[HSE06 ΔSCF on r2SCAN+rVV10 geometries] amorphous HfO2 with a surface OH density of 6.7 nm⁻², surface Hf atom (bonded to 6 O, and to Cl of the adsorbate; 3.2 Å below the adsorbate-free surface's top heavy atom) beside reacted SiMeCl3 (split into CH3Cl2Si (on O) and Cl (on Hf)), θ = 0.84 nm⁻² (remark: its lab check passed, but had no case like this; one small patch, and a learned potential made the glass; its calibration, in a metal, may not carry over; other products may be lower; less sure for a transition metal in a compound): BE(Hf 4f7/2) relative to E_vac of the surface prior to adsorption (single-line experimental calibration) = 20.80 eV